Computed values

formula; space group; case; method; remark; result
reaction Cu(P(CH3)3)(acac)(g) + 3 Al(C2H5)3(g) → CuAl2(s) + Al(C2H5)2(acac)(g) + P(CH3)3(g) + 7/2 C2H4(g) + 7/2 C2H6(g); -; acac: acetylacetonate; CCSD(T) with measured sublimation enthalpies and rev-vdW-DF2's formation energy of the solid; -; reaction enthalpy at 298 K -2.34 eV
hexagonal-phase La2O3(0001), bare; -; band of the antisymmetric La-O stretch of O bonded to Hf and three La (one mode per cell) at the reacting site after the step HfCl4 → HfCl3* + Cl*, 1.2 nm² supercell; r²SCAN+rVV10; "other bonds also changed, which the equation doesn't show; the product may have lower forms"; "mean length of the stretching bonds 2.445 Å; Cartesian force constant between the bond's two atoms (along the bond) 2.1 eV/Å²"
amorphous Ga-Zn-O with Ga:Zn = 1:5; -; "Ga atom (bonded to 4 O; 3.73 Å from the defect) at interstitial H (charge +1; as a hydroxyl; nearest metals Zn at 2.4 Å, Zn at 2.5 Å, Zn at 2.5 Å, Zn at 2.6 Å and Zn at 2.8 Å)"; LAK on r²SCAN geometries; "such values missed their lab check; a learned potential made the glass; includes a lasting rearrangement of the glass"; quadrupole coupling C_Q of ⁷¹Ga -14.0 MHz
non-crystalline In–Ga–Zn oxide with [In]:[Ga]:[Zn] = 1:3:2; -; "Ga atom (bonded to 4 O; 3.25 Å from the defect) (the 2nd highest in coupling of 3 such) at interstitial H (charge -1; as a hydroxyl; nearest metals Ga at 2.4 Å, Zn at 2.4 Å, In at 2.7 Å, Ga at 3.0 Å and Ga at 3.0 Å)"; r²SCAN; "such values missed their lab check; a learned potential made the glass; metals trap two of the electrons, and in HSE06 such forms are almost never as stable as charge +1"; "quadrupole coupling C_Q of ⁷¹Ga 14.5 MHz; field-gradient asymmetry η 0.39"
beta-gallium sesquioxide; -; magnesium–nitrogen complex (Mg_Ga–N_O), charge +3, spin 1/2, on the O site with 3 Ga at a mean 1.91 Å and the Ga site with 6 O at a mean 2.00 Å, about C1 symmetry, nucleus: O with 1 N at 1.34 Å and 2 Ga at 2.03 to 2.25 Å, 1.34 Å from the atom with the most spin; r²SCAN on HSE06 geometries; -; "quadrupole coupling eQVzz/h of ¹⁷O -11.5 MHz; net spin on the atom (in its Voronoi cell) 0.141 electrons"
bare GaN(10-10); -; ordered monolayer of the carboxylic acid C19H38O2 (R-COOH → RCOO* + H*, R = octadecyl, H* on a surface anion), 3.04 molecules per nm², 1 per cell; BEEF-vdW on rev-vdW-DF2 geometries; "this kind of calculation missed its lab check; such changes were mostly too negative"; change in work function on coating (the step in the vacuum level, with no band bending) -1.19 eV
h-BN; P63/mmc; Mg on B's site, at the measured lattice, charge 0, spin 1/2, about C1 symmetry, nucleus: N with 3 B at 1.44 to 1.45 Å, 2.4 Å from the atom with the most spin, mean of 2 alike; r²SCAN on HSE06 geometries; the sign means little, as η is near 1; quadrupole coupling eQVzz/h of ¹⁴N -0.19 MHz
polar orthorhombic hafnium(IV) oxide; Pca21, orthorhombic; strontium–strontium complex (Sr_Hf–Sr_Hf), energetically preferred configuration in each charge state; HSE; "the supercell may bias an open shell's anisotropy; not checked against measurements"; "lowest principal value of the elastic dipole (positive if it expands the crystal) (charge 0) 29.0 eV; middle principal value of the elastic dipole (positive if it expands the crystal) (charge 0) 40.4 eV; highest principal value of the elastic dipole (positive if it expands the crystal) (charge 0) 45.8 eV"
cyclo-CH(SiI)CHCHCHCH adsorbed on the Co/Si-terminated CoSi2(110) surface; -; -; rev-vdW-DF2; this method missed its lab check; formation energy (against HI(g), SiH4(g), CH4(g) and H2(g)) 3.47 eV
monoclinic ZrO2; P21/c; La on Zr's site next to a vacancy of O, charge 0, spin 1/2, on the O site with 3 Zr at a mean 2.09 Å, about C1 symmetry, nucleus: Zr with 6 O at 2.07 to 2.17 Å, 3.6 Å from the atom with the most spin; r²SCAN on HSE06 geometries; -; net spin on the atom (in its Voronoi cell) 0.242 electrons
clean Ge(001)-2×1 at an in-plane strain of −1.5%; -; reaction SiH3CH3(g) → SiH2CH3* + H* (dissociative adsorption) at the two atoms of one dimer (bare Ge and bare Ge), surface cell area 2.48 nm²; transition-state theory on RPBE//r²SCAN+rVV10; r2SCAN+rVV10 missed its lab check on barriers; "log10 of the rate of crossing the barrier in s⁻¹ (from the gas at 1 Torr, per free site, 300 °C) -5.8; log10 of the rate of crossing the barrier in s⁻¹ (from the gas at 1 Torr, per free site, 400 °C) -4.7; log10 of the rate of crossing the barrier in s⁻¹ (from the gas at 1 Torr, per free site, 500 °C) -3.8"
amorphous SiO2 with 4.1 OH per nm²; -; "O atom (in C2H5OSi; bonded to C and Si) of the adsorbed product of the step O-H* + (O)2Si(OEt)2* → (O)3Si(OEt)* + EtOH (earlier: Si(OEt)4 binds at O-H and loses OEt as EtOH, then the grafted group loses OEt as EtOH to another O-H), coverage 0.69 per nm²"; r²SCAN ΔSCF on r²SCAN+rVV10 geometries; "not checked against measurements; one small patch, and a learned potential made the glass; the surface is metastable, as it has a lower form; the product may have lower forms"; "core-level O 1s binding-energy shift (relative to O bonded to C and Si in gaseous Si(OEt)4) 0.25 eV; initial-state part of the O 1s shift (relative to O bonded to C and Si in gaseous Si(OEt)4) 0.77 eV; final-state (screening) part of the O 1s shift (relative to O bonded to C and Si in gaseous Si(OEt)4) -0.52 eV"
wurtzite ZnO; P63mc; S migration by the interstitial mechanism, path: the lowest for long-range travel, charge 0; r²SCAN; not checked against measurements; migration barrier 0.79 eV
cubic BN (F-43m) doped with Zn on 6.25% of the B sites (5.3×10²¹ cm⁻³); -; ordered neutral dopants, r2SCAN lattice parameters of the pristine host, site symmetry -43m; r²SCAN; not checked against measurements; "mean nearest-neighbor distance of Zn 1.808 Å; displacement of Zn from the lattice site 0.00 Å; mean nearest-neighbor distance of the replaced atom in the undoped host 1.563 Å"
GaSb (F-43m) with N replacing 3.12% of the Sb atoms (5.5×10²⁰ cm⁻³); -; non-SOC calculation, ordered array of charge-neutral dopants, undoped r2SCAN+rVV10 cell parameters; TASK on r²SCAN geometries; not checked against measurements; number of free carriers per dopant in the host's bands 0.00
corundum (aluminum(III) oxide); -; carbon–zinc complex (C_O–Zn_Al), charge +2, spin 1/2, about C1 symmetry, nucleus: O with 1 C at 1.42 Å and 3 Al at 1.90 to 2.16 Å, 1.42 Å from the atom with the most spin; r²SCAN on HSE06 geometries; -; "quadrupole coupling eQVzz/h of ¹⁷O -7.81 MHz; net spin on the atom (in its Voronoi cell) 0.073 electrons"
surface-bound Al(C2H5)2Cl on aluminum-terminated NiAl(100); -; -; rev-vdW-DF2; some starts fell apart, so it may be short-lived; "shortest bond from adsorbate Al to surface Al 2.51 Å; shortest bond from adsorbate C to surface Al 2.14 Å; shortest bond from adsorbate Cl to surface Al 2.36 Å; longest Al-C bond length within the adsorbate 2.30 Å; C-C bond length within the adsorbate 1.54 Å; Al-Cl bond length within the adsorbate 2.40 Å"
NH2NH_ad on the rhodium (111) facet already bearing Cp ligands at a surface density of 1.3 nm⁻²; -; 1.57 nm² surface supercell; RPBE//rev-vdW-DF2; "the same calculation in rev-vdW-DF2 missed its lab check on clean surfaces; the clean surface's cell may differ in width"; change in adsorption energy from the clean surface (positive if weaker) 0.27 eV
β-trisilicon tetranitride; -; aluminum–silicon complex (Al_Si–Si_N), N sublattice position coordinated by 3 Si atoms, mean separation 1.74 Å, total spin magnetization 1 μB (charge state -1), 0 μB (charge state -2); HISS; "one charge is never the lowest (negative U); the pair isn't bound at some charges; such values missed their lab check"; "emission width at 0 K (electron capture at charge -1) 0.49 eV; emission width at 0 K (hole capture at charge -2) 0.46 eV"
C-type yttrium sesquioxide; -; germanium–nitrogen complex (Ge_Y–N_O), charge +3, spin 1/2, on the Y site with 6 O at a mean 2.28 Å, about C1 symmetry, nucleus: Ge with 4 O at 1.85 to 1.94 Å and 1 N at 1.90 Å, part of the defect, 1.9 Å from the atom with the most spin; HSE; the isotropic part lacks core polarization; "principal ⁷³Ge hyperfine value (smallest in size) 21.8 MHz; principal ⁷³Ge hyperfine value (middle in size) 22.1 MHz; principal ⁷³Ge hyperfine value (largest in size) 23.5 MHz"
Pt(CH3)(cod) adsorbed on Pt(111); -; cod: 1,5-cyclooctadiene; optB88-vdW//rev-vdW-DF2; the same calculation in rev-vdW-DF2 missed its lab check; formation energy (against Pt(s), CH4(g) and H2(g)) 6.93 eV
NiSi (nickel monosilicide); Pnma, orthorhombic; migration of the iodine interstitial, I on a Si site with the Si atom pushed out at rest, highest saddle for 3D diffusion, I coordinated by 2 Ni and 5 Si, host Ni and Si displaced from lattice sites; r²SCAN; -; "shortest I-Ni distance 2.39 Å; shortest I-Si distance 2.57 Å; distance of I from the nearest ideal Ni site (a vacated one) 0.92 Å; distance of I from the nearest vacated Si site 1.6 Å"
MoO2I2(ads) → MoOI2(ads) + O(ads) on Mo(110) at an Al precoverage of 14.3 nm⁻²; -; 1.12 nm² surface supercell; harmonic transition-state theory on RPBE//rev-vdW-DF2; "it may split as it lands; may be too fast, as any rise to the separated fragments isn't counted"; "log10 of the forward rate constant in s⁻¹ (200 °C) 8.3; log10 of the forward rate constant in s⁻¹ (300 °C) 9.1; log10 of the forward rate constant in s⁻¹ (400 °C) 9.6"
amorphous Ru24Ta36N40; -; melt-quenched; GGA-PBEsol; "not fully relaxed; a learned potential made the glass"; "typical distance from Ru to the nearest Ru 2.59 Å; typical distance from Ru to the nearest Ta 2.60 Å; typical distance from Ru to the nearest N 2.07 Å; typical distance from Ta to the nearest Ta 2.99 Å; typical distance from Ta to the nearest N 2.03 Å; typical distance from N to the nearest N 2.69 Å"